[rev-vdW-DF2] CH₃CH(C)CH₃(ads) → CH₃C(C)CH₃(ads) + H(ads) on CoAl(110) with mixed Al/Co termination (remark: this method missed its lab check): activation barrier from the adsorbed reactant = 0.61 eV
[RPBE//r²SCAN+rVV10] Mo(110) (clean surface), reaction Ru(EtCp)2 → C14H17Ru* + H* (by C-H scission; Ru(EtCp)2 = bis(ethylcyclopentadienyl)ruthenium), slab cell with a surface area of 1.12 nm² (remark: r2SCAN+rVV10 missed its lab check on barriers; crowded by its periodic images): transition-state energy (relative to the separated reactants) = 0.28 eV
[rev-vdW-DF2//r²SCAN+rVV10] amorphous Si₃N₄ with 4.3 NH₂ and 4.3 NH per 100 Å² of surface, reaction [C5H7O2]* + Hf(MeCp)2Me2 → Me* + [C5H7O2]Hf(MeCp)2Me (Hf(MeCp)2Me2 = dimethylbis(methylcyclopentadienyl)hafnium) at a full inhibitor layer of acetylacetone (enol) (bound by Hacac + NH2* → C5H7O2* + NH3; 3.4 per nm²), less one molecule per cell,, slab cell with a surface area of 1.16 nm² (remark: not checked against measurements; from a constrained structure, not a true saddle; its edge-sharing tetrahedra may be unusually reactive; one patch of a glass that a learned potential made; the slab has a lower form): transition-state energy (relative to the separated reactants) = 3.28 eV, activation barrier (from the adsorbed state) = 4.09 eV
[B2GP-PLYP-D3(BJ)//ωB97X-D3(BJ)] gas-phase dissociative electron attachment e⁻ + Mo(NtBu)2(NH2)2 → Mo(NtBu)(NH2)2 + NtBu⁻ (remark: not checked against measurements; a ground state's spin is unsure): thermochemical threshold energy at 0 K = 5.10 eV
[DFT (PBEsol)] monoclinic HfO₂ (P21/c) alloyed with In and Ta at 6.25% and 6.25% of the metal sites, respectively, 0 GPa, Hf₂₈In₂Ta₂O₆₄ quasirandom supercell, single configuration (remark: not checked against measurements): energy relative to the polar Pca21 phase = -53.1 meV per formula unit
[PBE0-D3(BJ)/SMD//B3LYP-D4] aqueous-phase Hf–N bond scission by F⁻ in the model cluster Hf(OH)₃-NHHf(OH)₃ for the oxidised surface of hafnium nitride, 3 additional explicit H₂O, etchant at 1 mol L⁻¹, path starting with binding of the new group at the metal center (remark: this method missed its lab check; the metal has fewer neighbors than in many solids, so may react far more easily than its film; the metal may hold too few waters; ωB97M-V's barriers on metals are below measured ones; forms with a further bridge, which can be much lower, were left out): Gibbs energy barrier at 25 °C (largest rise from the reactants or any minimum reached first) = 74.7 kJ/mol, log10 of the Eyring rate per bond in s⁻¹ (25 °C, 1 mol/L of etchant) = -0.3
[DFT (PBEsol)] hcp Co, (Mg_Co + Va_Co) complex, in the lowest-energy configuration along its migration path (remark: a rival form or path lies close; the same calculation in RPBE missed its lab check): relaxation volume = 1.4 Å³
[transition-state theory on rev-vdW-DF2//r²SCAN+rVV10] amorphous Al2O3 with 7.2 F per nm², reaction F* + HfCl4 → Cl* + HfFCl3, 1.11 nm² cell, gas at 10 Pa (remark: this method missed its lab check on sticking probabilities; a higher saddle may lie on the way; a lower path may exist; one patch of a glass that a learned potential made; other bonds change too; the saddle may be that of another motion; the slab has a lower form; with estimated vibrations): log10 of the reverse rate constant in s⁻¹ (250 °C) = 5.1, log10 of the reaction probability per collision (250 °C) = -1.5
[B2GP-PLYP-D3(BJ)//ωB97X-D3(BJ)] the gas-phase dissociative ionization e⁻ + IrF2Cl2 → IrF2Cl + Cl⁺ + 2 e⁻ (remark: not checked against measurements): thermochemical threshold energy at 0 K = 15.42 eV
[LC-ωPBE-D3(BJ)/SMD//B3LYP-D4 with no outer waters] ligand exchange between [Ge(OH)₅]⁻ and C₂H₂O₄ yielding [Ge(C₂O₄)(OH)₃(H₂O)]⁻ and H₂O in aqueous solution, ligand, in any protonation state: oxalate (remark: not checked against measurements, and ωB97M-V/SMD's mean absolute error on binding constants is 8.1 log units): log10 of the equilibrium constant at 25 °C = 12.4
[DD-RSH-CAM] cubic Y2O3 (Ia-3), Ga on Y's site, on the 8a site with 6 O neighbours at a mean 2.28 Å (remark: this charge state isn't settled): distance from the Ga atom to its nearest neighbour, O (charge 0) = 2.10 Å, displacement of the Ga atom from the lattice site (charge 0) = 0.01 Å, distance from the Ga atom to its nearest neighbour, O (charge -2) = 2.55 Å, displacement of the Ga atom from the lattice site (charge -2) = 0.02 Å
[HSE06-D3//r²SCAN+rVV10] EtCOOH adsorbed on Si(100)-(2×1), with one OH and one H on each dimer, and every OH on the same side of the row, coverage 0.85 per nm², reacted: 1 of its O on 1 Si, 1 of its C on 1 Si, inserted into a surface bond, and in the surface 1 Si-Si bond opened (remark: not checked against measurements; other products may be lower): reactive adsorption energy from the gas (negative if exothermic) = -0.86 eV
[r²SCAN+rVV10 on rescaled rev-vdW-DF2 geometries] substitutional W at the Ir site 0.8 Å below the Si-terminated IrSi(011) surface, cell edges b₀ < a₀ < c₀ (remark: the same calculation in rev-vdW-DF2 missed its lab check on pure metals): substitution energy (W taken from solid W, Ir returned to solid Ir) = 2.09 eV, segregation energy (from the like site 3.5 Å deep, negative if this site is favored) = 0.28 eV
[ωB97X-D3(BJ)] gaseous Ni(CO)3(py)⁺, doublet, cation of: tricarbonyl(pyridine)nickel: Hirshfeld charge on the Ni atom = 0.13 e, least positive Hirshfeld charge on one carbonyl ligand = 0.16 e, most positive Hirshfeld charge on one carbonyl ligand = 0.18 e, Hirshfeld charge on the pyridine ligand = 0.35 e, Hirshfeld spin population on the Ni atom = 0.92, lowest Hirshfeld spin population on one carbonyl ligand = 0.01
[rev-vdW-DF2] Mo(HBr)(NH₂)Br₂ on β-Mo₂N(001) with both Mo and N atoms in the terminating layer (remark: some starts fell apart, so it may be short-lived): N-H bond length within the adsorbate = 1.03 Å
[r2SCAN meta-GGA] stack of monoclinic HfO2(010) between W(110) electrodes with 5.6 more O per nm² (remark: one small model of the interface): number of Bader electrons gained by the electrode per interface area = -7.27 per nm²
[rev-vdW-DF2 on r²SCAN+rVV10 geometries] Ta₂O₅ (amorphous), reaction Ta-O + H2 → Ta-H + H-O of one molecule with one Ta-O bond, attack on Ta bonded to 6 O, cleaving one typical 1.95 Å bond to O that bridges 2 Ta at 145° (remark: not checked against measurements; a learned potential made the glass; the search is unsure in glasses with a metal): energy of the molecule beside the bond before it reacts (relative to the free gas and the empty glass) = 0.90 eV
[r2SCAN meta-GGA] non-crystalline In-Ga oxide of metal composition In:Ga = 1:1, O atom (bonded to 2 In and 1 Ga; 3.33 Å from the defect) at an O vacancy (charge 0; the missing O was bonded to 2 In and 1 Ga; nearest metals Ga at 1.5 Å, In at 1.7 Å, In at 2.7 Å, Ga at 3.1 Å and Ga at 3.2 Å) (remark: not checked against measurements; a learned potential made the glass; with the core hole its sign may differ): initial-state O 1s binding-energy shift (relative to its element's mean in the defect-free film) = -0.40 eV, initial-state O 1s binding-energy shift (relative to the same atom without the defect) = -0.10 eV
[PBEsol on r²SCAN+rVV10 geometries] Gd in place of Zr at the 180° domain wall on (010) in polar orthorhombic (Pca21) ZrO2, with the tetragonal pattern kept and the polar layers in register, charge -1, defect at (0, 0, 0) of the non-polar parent's cell, one defect per 54 Å² of wall, wall moving with oxygen staying in its cation tetrahedron (remark: not checked against measurements; the wall slides freely from some places; uncorrected for its images' field, which can attract the wall): barrier for the wall to step through the defect (easier direction) = 0.081 eV, barrier for the wall to step through the defect (harder direction) = 0.203 eV, highest overall climb for the wall to pass the defect (easier direction) = 0.286 eV, highest overall climb for the wall to pass the defect (harder direction) = 0.345 eV
[rev-vdW-DF2] CN/Ru(101̄5), lateral cell area: 1.35 nm² (remark: lies above a mixture of thinner and denser layers in rev-vdW-DF2): work function (10.3 per nm²) = 7.36 eV, mean Bader charge per adsorbate (10.3 per nm²) = -0.66 e
[DFT (PBEsol)] polar orthorhombic (Pca21) HfO2 with Sn on 6.25% of the cation sites and uncompensated vacancies on 1.56% of the O sites, stress-free, one quasi-random Hf30Sn2O63 cell (remark: not checked against measurements): lattice constant a = 5.241 Å, lattice constant b = 5.010 Å, lattice constant c = 5.055 Å
[RPBE + transition-state theory with r²SCAN vibrations] Zr4Al3 (P6/mmm), 0.2 at.% excess Zr (remark: the same calculation in r2SCAN missed its lab check on diffusion in compounds; leaves out a mechanism that could be faster; a lower path may exist): Arrhenius activation energy at 300 °C of the net-transport (not tracer) diffusivity of Zr (in the basal plane) = 2.18 eV, log10 of the net-transport (not tracer) diffusivity of Zr in cm²/s at 100 °C (in the basal plane) = -35.5, log10 of the net-transport (not tracer) diffusivity of Zr in cm²/s at 300 °C (in the basal plane) = -25.2, log10 of the net-transport (not tracer) diffusivity of Zr in cm²/s at 400 °C (in the basal plane) = -22.4
[optB88-vdW//r²SCAN+rVV10] amorphous TiO₂ with 4.1×10¹⁴ OH/cm², reaction C6H11O* + H2O → C6H12O + OH* at a full inhibitor layer of 3-hexyne (bound by hexyne + H* → C6H11*; 2.7 per nm²), slab cell with a surface area of 1.46 nm² (remark: r2SCAN+rVV10 missed its lab check on layers' densities and losses; one patch of a glass that a learned potential made): activation barrier (from the adsorbed state) = 0.93 eV, transition-state energy (relative to the separated reactants) = 0.14 eV, reaction energy (from the separated reactants to the adsorbed products) = -0.13 eV, reaction energy (from the separated reactants to the separated products) = 0.70 eV, desorption energy of the gaseous product = 0.83 eV
[LAK on r²SCAN geometries] non-crystalline In-Ga oxide of metal composition In:Ga = 1:5, O atom (bonded to 3 Ga; 2.91 Å from the defect) at interstitial H (charge -1; as a hydroxyl; nearest metals Ga at 2.4 Å, Ga at 2.7 Å, In at 2.7 Å, Ga at 2.9 Å and Ga at 3.6 Å) (remark: such values missed their lab check; a learned potential made the glass; metals trap two of the electrons, and in HSE06 such forms are almost never as stable as charge +1; includes a lasting rearrangement of the glass): quadrupole coupling C_Q of ¹⁷O = 4.24 MHz
[PBEsol (partly with r²SCAN force constants) + T-matrix and Boltzmann transport] zinc-blende GaAs (F-43m), Ti on Ga's site, charge +1, no free-carrier scattering, 1e20 defects/cm³ (remark: the same calculation in r2SCAN missed its lab check on dopants that give free carriers; from a small supercell, whose images affect the defect strongly): lattice thermal conductivity at 300 K (with only the defect's mass change) = 34.7 W/(m K)
[r²SCAN + a Boltzmann size-effect model] CrB-type HfAl (Cmcm), averaged over orientations, single crystal with fully diffuse surfaces (remark: not checked against measurements; its bulk resistivity comes from a calculation that missed its lab check): thin-film resistivity at 295 K (5 nm thick) = 48.8 μΩ cm, thin-film resistivity at 295 K (10 nm thick) = 39.9 μΩ cm, thin-film resistivity at 295 K (20 nm thick) = 35.5 μΩ cm, thin-film resistivity at 295 K (50 nm thick) = 33.0 μΩ cm
[PBE0-D3(BJ)] gaseous Zn(acac)2(NHMe2), acac: acetylacetonato: dipole moment = 2.21 D, HOMO energy = -6.18 eV, calculated HOMO-LUMO gap = 5.43 eV, zero-point energy = 841.3 kJ/mol, standard entropy at 298 K = 681 J/(mol K), harmonic wavenumber of the strongest infrared band = 1659 cm-1
[rev-vdW-DF2] SiCl* adlayer on hexagonal MoSi₂(101̄1) (Si termination), lateral cell area: 1.07 nm² (remark: at best metastable in rev-vdW-DF2): work function (11.2 per nm²) = 5.66 eV, mean Bader charge per adsorbate (11.2 per nm²) = -0.01 e
[ωB97M-V without VV10//ωB97X-D3(BJ)] gaseous Co(CO)(NO)(N2), name: carbonyl(dinitrogen)(nitrosyl)cobalt (remark: not checked against measurements; spin-contaminated): mean static electronic polarizability = 11.8 Å³
[PBEsol (partly with r²SCAN force constants) + T-matrix and Boltzmann transport] AlAs, Mgᵢ, defects of charge +2, ignoring scattering from mobile carriers (remark: the same calculation in r2SCAN missed its lab check on dopants that give free carriers; the defect's scattering is probably a little low): lattice thermal conductivity at 300 K (1e17 defects/cm³) = 70.5 W/(m K), lattice thermal conductivity at 300 K (1e18 defects/cm³) = 69.7 W/(m K), lattice thermal conductivity at 300 K (1e19 defects/cm³) = 63.8 W/(m K), lattice thermal conductivity at 300 K (1e20 defects/cm³) = 42.2 W/(m K), lattice thermal conductivity at 300 K (1e21 defects/cm³) = 19.3 W/(m K)
[PBEsol + Landauer transport] the hcp Ru(0001) / 7 atomic planes of Ta-terminated WC-type TaN(0001) / hcp Ru(0001) junction, listed from the bottom up, matched at 16:13:16 surface cells, strained by up to 1.4%, each crystal's close-packed rows turned from the last one's by 14° then 14° (remark: the same calculation in r2SCAN missed its lab check on sharp joins of pure metals; an idealized interface): specific resistance = 35.2 fΩ m², mean electron reflection probability = 98.3 %, Landauer conductance per area = 0.02793 ×10¹⁵ S/m²
[r²SCAN+rVV10] isolated Sb atom on defective free-standing ML 1T-PtSe₂ (one V_Se, upper Se sublayer) (remark: not checked against measurements; may not be converged): barrier to pass through the sheet from where it lands (from above) = 3.40 eV, barrier to pass through the sheet from where it lands (from below) = 1.23 eV